Simulation summary

[LC-ωPBE-D3(BJ)/SMD//B3LYP-D4] the aqueous cleavage of the Ge-H bond of GeH(GeH3)2-H (a cluster model of germanium) by water, no further explicit waters, etchant at 1 mol/L, direct path with no adduct (remark: this method missed its lab check): Gibbs free energy of association of the separated reactants into the reactant complex at 25 °C = 11.4 kJ mol⁻¹, Gibbs energy of the activated complex minus that of the isolated reactants at 25 °C (Ge–O formation and Ge–H rupture with transfer of hydrogen) = 222.2 kJ mol⁻¹, G(product complex) − G(separated reactants) at 25 °C = 23.0 kJ mol⁻¹
[ωB97M-V/SMD//B3LYP-D4] the aqueous cleavage of the Si-O bond of Si(OH)3-OSi(OH)3 (a cluster model of SiO2) by OH⁻, 1 further explicit water, etchant at 1 mol/L, associative path (remark: this method missed its lab check; with so few waters the separated reactants lie too high, so the etchant seems too reactive): Gibbs free energy of association of the separated reactants into the reactant complex at 25 °C = -52.7 kJ mol⁻¹, free energy of the Si–O bond-forming transition state TS1 relative to the isolated reactants at 25 °C = -1.0 kJ mol⁻¹, free energy of the adduct intermediate relative to the isolated reactants at 25 °C = -32.7 kJ mol⁻¹, Gibbs energy at 25 °C of the second transition state, where the silicon–oxygen bond breaks, referenced to infinitely separated reactants = -13.9 kJ mol⁻¹, G(product complex) − G(separated reactants) at 25 °C = -39.5 kJ mol⁻¹
[LC-ωPBE-D3(BJ)/SMD//B3LYP-D4] H3PO4-mediated Si–O bond scission in the SiO2 model cluster SiF3-OSi(OH)3 in water, 3 additional explicit H₂O, etchant at 1 mol L⁻¹, associative reaction path (remark: this method missed its lab check): Gibbs free energy of association of the separated reactants into the reactant complex at 25 °C = 19.9 kJ mol⁻¹, first transition-state free energy with respect to infinitely separated reactants (silicon–oxygen bond formation and hydrogen transfer, 25 °C) = 20.2 kJ mol⁻¹, ΔG(INT1, adduct) at 25 °C relative to separated reactants = 4.4 kJ mol⁻¹, Gibbs free energy of TS2 (Si–O bond formation) relative to the separated reactants at 25 °C = 30.7 kJ mol⁻¹, relative Gibbs energy of the adduct INT2 (25 °C, separated reactants as zero) = 13.7 kJ mol⁻¹, G(INT3, adduct) − G(separated reactants) at 25 °C = 15.6 kJ mol⁻¹
[PBE0-D3(BJ)/SMD//B3LYP-D4] the aqueous cleavage of the Zr-O bond of Zr(OH)3-OZr(OH)3 (a cluster model of ZrO2) by acid hydrolysis with H3O⁺, 3 further explicit waters, etchant at 1 mol/L, hydrolysis (remark: this method missed its lab check; includes the metal's uptake of water; the metal may hold too few waters; forms with a further bridge, which can be much lower, were left out): Gibbs free energy of association of the separated reactants into the reactant complex at 25 °C = -61.1 kJ mol⁻¹, free energy barrier to Zr–O bond breaking measured from the isolated reactants at 25 °C = -15.3 kJ mol⁻¹, G(product complex) − G(separated reactants) at 25 °C = -50.4 kJ mol⁻¹
[ωB97M-V/C-PCM//B3LYP-D4] hydrolysis of the Ga–As bond in the GaAs cluster model Ga(OH)2(H2O)-AsH2 by H2O in aqueous solution, extra explicit H2O: 4, medium: pure water, reaction: hydrolysis (remark: this method missed its lab check; includes the metal's uptake of water; the metal may hold too few waters): Gibbs free energy of association of the separated reactants into the reactant complex at 25 °C = -15.1 kJ mol⁻¹, relative Gibbs free energy of transition state 1 (H transfer, 25 °C, separated reactants = 0) = 80.6 kJ mol⁻¹, Gibbs free energy of the intermediate (bond intact, no new ligand other than water on the metal) relative to the separated reactants at 25 °C = 56.8 kJ mol⁻¹, G(product complex) − G(separated reactants) at 25 °C = 8.3 kJ mol⁻¹
[ωB97M-V/SMD//B3LYP-D4] rupture of the Si–N linkage of Si(NH2)2F-NHSiH3, a molecular model of silicon nitride, by HF together with acetic acid in aqueous medium, 1 M pre-complexed etchant, +3 explicit H2O, associative route (remark: this method missed its lab check): Gibbs free energy of association of the separated reactants into the reactant complex at 25 °C = 8.2 kJ mol⁻¹, ΔG(INT1, adduct) at 25 °C relative to separated reactants = -52.5 kJ mol⁻¹, relative Gibbs energy of the adduct INT2 (25 °C, separated reactants as zero) = -53.3 kJ mol⁻¹, G(TS3, Si-O forming) − G(separated reactants) at 25 °C = -35.6 kJ mol⁻¹, G(INT3, adduct) − G(separated reactants) at 25 °C = -76.0 kJ mol⁻¹, relative Gibbs energy of intermediate 4 (adduct, 25 °C, separated reactants taken as zero) = -82.2 kJ mol⁻¹
[LC-ωPBE-D3(BJ)/SMD//B3LYP-D4] OH⁻-mediated Si–Ge bond scission in the SiGe model cluster Si(GeH3)2(OH)-GeH3 in water, 3 additional explicit H₂O, etchant at 1 mol L⁻¹, associative reaction path (remark: this method missed its lab check): Gibbs free energy of association of the separated reactants into the reactant complex at 25 °C = -12.1 kJ mol⁻¹, free energy of the Si–O bond-forming transition state TS1 relative to the isolated reactants at 25 °C = 52.3 kJ mol⁻¹, ΔG(INT1, adduct) at 25 °C relative to separated reactants = 26.7 kJ mol⁻¹, Gibbs energy at 25 °C of the second transition state, where the silicon–germanium bond breaks, referenced to infinitely separated reactants = 38.7 kJ mol⁻¹, ΔG(IM2) relative to isolated reactants (bond cleaved, new group on central atom, T = 25 °C) = 3.5 kJ mol⁻¹, free energy of the third activated complex (H transfer) relative to the sum of the individual reactant free energies at 25 °C = 8.5 kJ mol⁻¹
[DLPNO-CCSD(T)/CBS//B3LYP-D4 plus ωB97M-V/SMD solvation] aqueous cleavage of the Si-Si bond of SiH3-SiH3 (a cluster model of silicon) by two HF, 3 extra explicit H2O, [preassociated etchant] = 1 M, direct route, no adduct (remark: this method missed its lab check): Gibbs free energy of association of the separated reactants into the reactant complex at 25 °C = 30.4 kJ mol⁻¹, Gibbs energy at 25 °C of the activated complex (forming Si···F, breaking Si···Si, transfer of 5 H) minus that of the isolated reactants = 130.4 kJ mol⁻¹, G(product complex) − G(separated reactants) at 25 °C = -55.6 kJ mol⁻¹
[LC-ωPBE-D3(BJ)/SMD//B3LYP-D4] oxidation of the Ge–Si bond in the SiGe cluster model GeH(SiH3)(OH)-SiH3 by H2O2 in aqueous solution, 3 more waters included explicitly, 1 mol dm⁻³ etchant, oxidation proceeds stepwise (remark: this method missed its lab check): Gibbs free energy of association of the separated reactants into the reactant complex at 25 °C = 19.3 kJ mol⁻¹, Gibbs energy change at 25 °C on going from the separated reactants to transition state 1 (Si-O formation accompanied by 2 H transfers) = 83.9 kJ mol⁻¹, ΔG for forming the first intermediate from the separated reactants at 25 °C, prior to bond cleavage = 78.7 kJ mol⁻¹, Gibbs energy at 25 °C of the second transition state, where the germanium–silicon bond breaks, referenced to infinitely separated reactants = 108.2 kJ mol⁻¹, Gibbs energy of the second reaction intermediate referenced to the infinitely separated reactants (after bond scission, with no group in its place, 25 °C) = 76.7 kJ mol⁻¹, Gibbs energy of the third transition state relative to the separated reactants (Ge-O forms and O-O breaks, 25 °C) = 122.4 kJ/mol
[ωB97M-V/C-PCM//B3LYP-D4] reaction of water with SiH(SiH3)2-Cl (a cluster model for silicon previously etched with a halogen) that breaks the Si-Cl bond in aqueous solution, 3 additional explicit water molecules, pure water, associative mechanism (remark: this method missed its lab check): Gibbs free energy of association of the separated reactants into the reactant complex at 25 °C = 23.0 kJ mol⁻¹, free energy of the adduct intermediate relative to the isolated reactants at 25 °C = 16.0 kJ mol⁻¹, ΔG(TS2, Si–Cl cleavage + H transfer) vs. separated reactants at 25 °C = 23.8 kJ mol⁻¹, G(product complex) − G(separated reactants) at 25 °C = 14.8 kJ mol⁻¹
[PBE0-D3(BJ)/SMD//B3LYP-D4] Ge-H oxidation of GeH(GeH3)F-H (Ge cluster model) by H2O2(aq), 3 more waters included explicitly, 1 mol dm⁻³ etchant, oxidation proceeds stepwise (remark: this method missed its lab check): Gibbs free energy of association of the separated reactants into the reactant complex at 25 °C = 28.3 kJ mol⁻¹, free energy of the adduct intermediate relative to the isolated reactants at 25 °C = 68.1 kJ mol⁻¹, relative Gibbs energy of TS2 at 25 °C (forming H–O, breaking Ge–H and O–O, separated reactants = 0) = 130.3 kJ mol⁻¹, G(product complex) − G(separated reactants) at 25 °C = -358.5 kJ mol⁻¹
[LC-ωPBE-D3(BJ)/SMD//B3LYP-D4] silicon nitride Si-N scission by HF2⁻ with NH4⁺ (aqueous, cluster model Si(OH)3-N(SiH3)2), 1 M pre-complexed etchant, +3 explicit H2O, associative route (remark: this method missed its lab check): Gibbs free energy of association of the separated reactants into the reactant complex at 25 °C = 24.2 kJ mol⁻¹, first transition-state free energy with respect to infinitely separated reactants (silicon–fluorine bond formation and hydrogen transfer, 25 °C) = 57.2 kJ mol⁻¹, ΔG(INT1, adduct) at 25 °C relative to separated reactants = 40.1 kJ mol⁻¹, G_rel of the 2nd TS (H transfer, 25 °C, reference: reactants at infinite separation) = 72.3 kJ mol⁻¹, relative Gibbs energy of the adduct INT2 (25 °C, separated reactants as zero) = 31.5 kJ mol⁻¹, G(TS3, Si-N breaking) − ΣG(isolated reactants) at 25 °C = 33.8 kJ mol⁻¹
[LC-ωPBE-D3(BJ)/SMD//B3LYP-D4] aqueous cleavage of the Si-N bond of Si(NHSiH3)3-NH2 (a cluster model of silicon nitride) by water (helped by acetic acid), 3 additional explicit H₂O, etchant at 1 mol L⁻¹, associative reaction path (remark: this method missed its lab check): Gibbs free energy of association of the separated reactants into the reactant complex at 25 °C = -10.9 kJ mol⁻¹, free energy of the Si–O bond-forming transition state TS1 relative to the isolated reactants at 25 °C = 34.3 kJ mol⁻¹, ΔG(INT1, adduct) at 25 °C relative to separated reactants = 14.2 kJ mol⁻¹, relative Gibbs energy of the adduct INT2 (25 °C, separated reactants as zero) = 14.4 kJ mol⁻¹, G(product complex) − G(separated reactants) at 25 °C = -60.1 kJ mol⁻¹
[ωB97M-V/C-PCM//B3LYP-D4] Si–Si bond oxidation in SiH2(OH)-SiF3 (Si cluster model) by aqueous HO2⁻, 3 more waters included explicitly, 1 mol dm⁻³ etchant, oxidation proceeds stepwise (remark: this method missed its lab check): Gibbs free energy of association of the separated reactants into the reactant complex at 25 °C = -31.9 kJ mol⁻¹, Gibbs energy change at 25 °C on going from the separated reactants to transition state 1 (Si-O formation accompanied by 3 H transfers) = -5.2 kJ mol⁻¹, free energy of the intermediate before bond cleavage with respect to the isolated reactants at 25 °C = -73.1 kJ mol⁻¹, Gibbs free energy of TS2 (Si–O bond formation, Si–Si and O–O bond cleavage, 3 H transfers) relative to the separated reactants at 25 °C = -35.3 kJ mol⁻¹, G(product complex) − G(separated reactants) at 25 °C = -659.8 kJ mol⁻¹
[LC-ωPBE-D3(BJ)/SMD//B3LYP-D4] the aqueous cleavage of the Ga-N bond of [Ga(OH)3-NH2]⁻ (a cluster model of GaN in an alkali) by H2O2 (keeping its O-O bond), 3 further explicit waters, etchant at 1 mol/L, a path on which the metal first binds the new group (remark: this method missed its lab check; includes the metal's uptake of water; the metal may hold too few waters): Gibbs free energy of association of the separated reactants into the reactant complex at 25 °C = -35.7 kJ mol⁻¹, free energy of the Ga–O bond-forming transition state TS1 relative to the isolated reactants at 25 °C = -6.4 kJ mol⁻¹, Gibbs energy with respect to the infinitely separated reactants of the intermediate with the bond intact and a new group other than water coordinated to the metal at 25 °C = -34.8 kJ mol⁻¹, Gibbs energy at 25 °C of the second transition state, where the gallium–nitrogen bond breaks, referenced to infinitely separated reactants = -18.7 kJ mol⁻¹, G(product complex) − G(separated reactants) at 25 °C = -38.9 kJ mol⁻¹
[ωB97M-V/SMD//B3LYP-D4] Si–O bond cleavage in Si(OSiH3)3-OH (SiO2 cluster model) by HF with H3PO4 in aqueous solution, 1 M pre-complexed etchant, +3 explicit H2O, associative route (remark: this method missed its lab check): Gibbs free energy of association of the separated reactants into the reactant complex at 25 °C = 19.8 kJ mol⁻¹, first transition-state free energy with respect to infinitely separated reactants (silicon–fluorine bond formation and hydrogen transfer, 25 °C) = 54.5 kJ mol⁻¹, ΔG(INT1, adduct) at 25 °C relative to separated reactants = 48.6 kJ mol⁻¹, relative Gibbs energy of the adduct INT2 (25 °C, separated reactants as zero) = 43.1 kJ mol⁻¹, G(INT3, adduct) − G(separated reactants) at 25 °C = 34.3 kJ mol⁻¹, G_rel of the 4th TS (Si–O bond-breaking step, 25 °C, separated reactants as reference) = 37.5 kJ mol⁻¹
[LC-ωPBE-D3(BJ)/SMD//B3LYP-D4] the aqueous cleavage of the Si-Si bond of SiH(NH2)2-SiH3 (a cluster model of silicon-rich nitride) by HF2⁻, 3 further explicit waters, etchant at 1 mol/L, associative path (remark: this method missed its lab check): Gibbs free energy of association of the separated reactants into the reactant complex at 25 °C = 32.0 kJ mol⁻¹, ΔG(INT1, adduct) at 25 °C relative to separated reactants = -30.1 kJ mol⁻¹, Gibbs free energy of TS2 (Si–F bond formation) relative to the separated reactants at 25 °C = 34.4 kJ mol⁻¹, relative Gibbs energy of the adduct INT2 (25 °C, separated reactants as zero) = 3.1 kJ mol⁻¹, Gibbs energy of the third transition state relative to the separated reactants (Si-Si breaks, 25 °C) = 41.8 kJ/mol, free energy of the third intermediate, with the bond cleaved and a new group attached to the centre, with respect to the isolated reactants at 25 °C = -5.2 kJ mol⁻¹
[LC-ωPBE-D3(BJ)/SMD//B3LYP-D4] breaking of the Si-N bond by OH⁻(aq) in SiN_x modeled as the cluster Si(NH2)(OH)2-NHSiH3, 3 additional explicit H₂O, etchant at 1 mol L⁻¹, associative reaction path (remark: this method missed its lab check): Gibbs free energy of association of the separated reactants into the reactant complex at 25 °C = 7.6 kJ mol⁻¹, free energy of the Si–O bond-forming transition state TS1 relative to the isolated reactants at 25 °C = 50.9 kJ mol⁻¹, ΔG(INT1, adduct) at 25 °C relative to separated reactants = 25.0 kJ mol⁻¹, G_rel of the 2nd TS (H transfer, 25 °C, reference: reactants at infinite separation) = 40.3 kJ mol⁻¹, relative Gibbs energy of the adduct INT2 (25 °C, separated reactants as zero) = 11.2 kJ mol⁻¹, free energy of the third activated complex (H transfer) relative to the sum of the individual reactant free energies at 25 °C = 10.0 kJ mol⁻¹
[DLPNO-CCSD(T)/CBS//B3LYP-D4 plus ωB97M-V/SMD solvation] OH⁻ attack on Si(OSiH3)3–H (molecular model of native silicon oxide) in water with rupture of the Si–H bond, 3 additional explicit H₂O, etchant at 1 mol L⁻¹, associative reaction path (remark: this method missed its lab check): Gibbs free energy of association of the separated reactants into the reactant complex at 25 °C = 43.1 kJ mol⁻¹, first transition-state free energy with respect to infinitely separated reactants (silicon–oxygen bond formation and hydrogen transfer, 25 °C) = 49.7 kJ mol⁻¹, ΔG(INT1, adduct) at 25 °C relative to separated reactants = 5.5 kJ mol⁻¹, Gibbs energy at 25 °C of the second transition state, where the silicon–hydrogen bond breaks, referenced to infinitely separated reactants = 58.9 kJ mol⁻¹, ΔG(IM2) relative to isolated reactants (bond cleaved, new group on central atom, T = 25 °C) = 34.9 kJ mol⁻¹, Gibbs free energy change at 25 °C from the separated reactants to the third transition state (2 H transfers) = 40.3 kJ mol⁻¹
[PBE0-D3(BJ)/SMD//B3LYP-D4] the aqueous oxidation of the Ge-Ge bond of Ge(GeH3)(SiH3)(OH)-GeH3 (a cluster model of SiGe) by peracetic acid, 3 further explicit waters, etchant at 1 mol/L, one-step oxidation (remark: this method missed its lab check): Gibbs free energy of association of the separated reactants into the reactant complex at 25 °C = 14.6 kJ mol⁻¹, Gibbs energy of the transition state relative to the separated reactants (3 Ge-O bonds form, Ge-Ge breaks and O-O breaks, 25 °C) = 114.2 kJ/mol, G(product complex) − G(separated reactants) at 25 °C = -340.6 kJ mol⁻¹
[DLPNO-CCSD(T)/CBS//B3LYP-D4 plus ωB97M-V/SMD solvation] splitting of Si(CH3)2F–OSiH3 (a cluster mimicking low-k organosilica) at the Si–O bond by HF under aqueous conditions, 3 additional explicit H₂O, etchant at 1 mol L⁻¹, associative reaction path (remark: this method missed its lab check): Gibbs free energy of association of the separated reactants into the reactant complex at 25 °C = 34.1 kJ mol⁻¹, Gibbs energy change at 25 °C on going from the separated reactants to transition state 1 (Si-F formation accompanied by 2 H transfers) = 80.1 kJ mol⁻¹, free energy of the adduct intermediate relative to the isolated reactants at 25 °C = 74.5 kJ mol⁻¹, ΔG(TS2, Si–O cleavage + H transfer) vs. separated reactants at 25 °C = 76.4 kJ mol⁻¹, G(product complex) − G(separated reactants) at 25 °C = 21.9 kJ mol⁻¹
[r2SCAN-D4/SMD//B3LYP-D4] wet-chemical oxidation of the germanium–silicon bond in GeH3–SiH3 (SiGe cluster model) by aqueous peracetic acid, concerted oxidation with 3 additional explicit waters, etchant concentration 1 mol L⁻¹ (remark: this method missed its lab check): Gibbs free energy of association of the separated reactants into the reactant complex at 25 °C = 24.9 kJ mol⁻¹, Gibbs energy of the transition state relative to the separated reactants (Ge-O forms, Si-O forms, Ge-Si breaks, O-O breaks and H transfer, 25 °C) = 72.4 kJ/mol, G(product complex) − G(separated reactants) at 25 °C = -394.2 kJ mol⁻¹
[LC-ωPBE-D3(BJ)/SMD//B3LYP-D4] the aqueous cleavage of the Ge-O bond of Ge(GeH3)3-OH (a cluster model of germanium) by HF2⁻, 3 further explicit waters, etchant at 1 mol/L, associative path (remark: this method missed its lab check): Gibbs free energy of association of the separated reactants into the reactant complex at 25 °C = 20.9 kJ mol⁻¹, Gibbs energy change at 25 °C on going from the separated reactants to transition state 1 (Ge-F formation accompanied by 2 H transfers) = 52.5 kJ mol⁻¹, ΔG(INT1, adduct) at 25 °C relative to separated reactants = 30.6 kJ mol⁻¹, G_rel of the 2nd TS (H transfer, 25 °C, reference: reactants at infinite separation) = 44.1 kJ mol⁻¹, relative Gibbs energy of the adduct INT2 (25 °C, separated reactants as zero) = 43.7 kJ mol⁻¹, ΔG‡(TS3) relative to separated reactants (Ge–O scission + 2 H transfers, 25 °C) = 56.7 kJ mol⁻¹
[LC-ωPBE-D3(BJ)/SMD//B3LYP-D4] the aqueous cleavage of the Si-C bond of Si(OSiH3)2(OH)-CH3 (a cluster model of a low-k organosilicate) by HF, 3 further explicit waters, etchant at 1 mol/L, associative path (remark: this method missed its lab check): Gibbs free energy of association of the separated reactants into the reactant complex at 25 °C = 26.5 kJ mol⁻¹, Gibbs energy change at 25 °C on going from the separated reactants to transition state 1 (Si-F formation accompanied by 2 H transfers) = 71.4 kJ mol⁻¹, free energy of the adduct intermediate relative to the isolated reactants at 25 °C = 64.7 kJ mol⁻¹, G(TS2) − ΣG(isolated reactants) for Si–C bond breaking with H transfer at 25 °C = 174.4 kJ mol⁻¹, G(product complex) − G(separated reactants) at 25 °C = -76.5 kJ mol⁻¹
[LC-ωPBE-D3(BJ)/SMD//B3LYP-D4] breaking of the Si-N bond by H2PO4⁻(aq) in SiN_x modeled as the cluster Si(OH)3-N(SiH3)2, 3 additional explicit H₂O, etchant at 1 mol L⁻¹, associative reaction path (remark: this method missed its lab check): Gibbs free energy of association of the separated reactants into the reactant complex at 25 °C = 8.4 kJ mol⁻¹, free energy of the Si–O bond-forming transition state TS1 relative to the isolated reactants at 25 °C = 36.4 kJ mol⁻¹, ΔG(INT1, adduct) at 25 °C relative to separated reactants = 33.1 kJ mol⁻¹, G_rel of the 2nd TS (H transfer, 25 °C, reference: reactants at infinite separation) = 60.0 kJ mol⁻¹, relative Gibbs energy of the adduct INT2 (25 °C, separated reactants as zero) = 23.5 kJ mol⁻¹, G(TS3, Si-N breaking) − ΣG(isolated reactants) at 25 °C = 27.1 kJ mol⁻¹
[r2SCAN-D4/SMD//B3LYP-D4] SiH2F-H + H2O2 reaction (Si–H oxidation, aqueous), 3 more waters included explicitly, 1 mol dm⁻³ etchant, oxidation proceeds stepwise (remark: this method missed its lab check): Gibbs free energy of association of the separated reactants into the reactant complex at 25 °C = 23.5 kJ mol⁻¹, ΔG(INT1, adduct) at 25 °C relative to separated reactants = 14.4 kJ mol⁻¹, Gibbs free energy of TS2 (2 H transfers) relative to the separated reactants at 25 °C = 30.6 kJ mol⁻¹, relative Gibbs energy of the adduct INT2 (25 °C, separated reactants as zero) = 27.4 kJ mol⁻¹, Gibbs energy of the third transition state relative to the separated reactants (Si-O forms, H-O forms, Si-H breaks and O-O breaks, 25 °C) = 57.0 kJ/mol, G(product complex) − G(separated reactants) at 25 °C = -433.8 kJ mol⁻¹
[ωB97M-V/SMD//B3LYP-D4] wet chemical oxidation of the Si-Si bond of SiHF2-SiH3 (Si cluster model) with aqueous H2O2, 3 more waters included explicitly, 1 mol dm⁻³ etchant, oxidation proceeds stepwise (remark: this method missed its lab check): Gibbs free energy of association of the separated reactants into the reactant complex at 25 °C = 25.2 kJ mol⁻¹, first transition-state free energy with respect to infinitely separated reactants (silicon–oxygen bond formation and hydrogen transfer, 25 °C) = 34.5 kJ mol⁻¹, free energy of the adduct intermediate relative to the isolated reactants at 25 °C = 31.0 kJ mol⁻¹, ΔG(TS2) vs. separated reactants (Si–O formation, Si–Si and O–O scission, H transfer, 25 °C) = 61.0 kJ mol⁻¹, G(product complex) − G(separated reactants) at 25 °C = -517.4 kJ mol⁻¹
[LC-ωPBE-D3(BJ)/SMD//B3LYP-D4] the aqueous oxidation of the Si-H bond of Si(SiH3)3-H (a cluster model of silicon) by peracetic acid, 3 further explicit waters, etchant at 1 mol/L, one-step oxidation (remark: this method missed its lab check): Gibbs free energy of association of the separated reactants into the reactant complex at 25 °C = 21.2 kJ mol⁻¹, Gibbs energy barrier at 25 °C measured from the free reactants (Si-H and O-O bond scission, Si-O and H-O bond formation, transfer of 2 H) = 165.2 kJ mol⁻¹, G(product complex) − G(separated reactants) at 25 °C = -383.6 kJ mol⁻¹
[r2SCAN-D4/SMD//B3LYP-D4] aqueous cleavage of the Si-O bond of Si(CH3)3-OSi(OH)3 (a cluster model of a silylated oxide or low-k film) by F⁻, 3 additional explicit H₂O, etchant at 1 mol L⁻¹, associative reaction path (remark: this method missed its lab check): Gibbs free energy of association of the separated reactants into the reactant complex at 25 °C = 7.2 kJ mol⁻¹, free energy of the Si–F bond-forming transition state TS1 relative to the isolated reactants at 25 °C = 87.9 kJ mol⁻¹, free energy of the adduct intermediate relative to the isolated reactants at 25 °C = 75.9 kJ mol⁻¹, Gibbs energy at 25 °C of the second transition state, where the silicon–oxygen bond breaks, referenced to infinitely separated reactants = 79.3 kJ mol⁻¹, G(product complex) − G(separated reactants) at 25 °C = 45.6 kJ mol⁻¹
[PBE0-D3(BJ)/SMD//B3LYP-D4] the aqueous cleavage of the Si-Si bond of Si(SiH3)F2-SiH3 (a cluster model of silicon) by HF with HCl, 3 further explicit waters, etchant at 1 mol/L, its parts already together, associative path (remark: this method missed its lab check): Gibbs free energy of association of the separated reactants into the reactant complex at 25 °C = 24.8 kJ mol⁻¹, first transition-state free energy with respect to infinitely separated reactants (silicon–fluorine bond formation and hydrogen transfer, 25 °C) = 49.9 kJ mol⁻¹, free energy of the adduct intermediate relative to the isolated reactants at 25 °C = 45.0 kJ mol⁻¹, ΔG‡ measured from the separated reactants at 25 °C (TS2: Si–Si scission and H transfer) = 111.5 kJ mol⁻¹, G(product complex) − G(separated reactants) at 25 °C = -75.4 kJ mol⁻¹
[LC-ωPBE-D3(BJ)/SMD//B3LYP-D4] aqueous oxidation of the Ge-H bond of GeH(GeH3)2-H (a cluster model of germanium) by peracetic acid with HF, 3 extra explicit H2O, preassociated etchant at 1 mol/L, concerted oxidation (remark: this method missed its lab check): Gibbs free energy of association of the separated reactants into the reactant complex at 25 °C = 15.6 kJ mol⁻¹, Gibbs energy of activation Δ‡G at 25 °C referenced to the separated reactants (Ge–O and H–O bond making, Ge–H and O–O bond breaking) = 139.0 kJ mol⁻¹, G(product complex) − G(separated reactants) at 25 °C = -348.6 kJ mol⁻¹
[ωB97M-V/SMD//B3LYP-D4] hydrolysis of the Al–O bond in the Al2O3 cluster model Al(OH)2(H2O)-OAl(OH)2(H2O) by H2O in aqueous solution, extra explicit H2O: 3, medium: pure water, reaction: hydrolysis (remark: this method missed its lab check; includes the metal's uptake of water; the metal may hold too few waters; forms with a further bridge, which can be much lower, were left out): Gibbs free energy of association of the separated reactants into the reactant complex at 25 °C = -12.4 kJ mol⁻¹, free energy barrier to Al–O bond breaking measured from the isolated reactants at 25 °C = 24.2 kJ mol⁻¹, G(product complex) − G(separated reactants) at 25 °C = 3.7 kJ mol⁻¹